Simulation summary

According to r2SCAN+rVV10, the Bi$_{3}$PS$_{3}$(10$\bar{1}$) surface (space group P2$_{1}$/m, No. 11) (top layer S, then S and Bi) has a specific surface energy of 0.3 J m-2.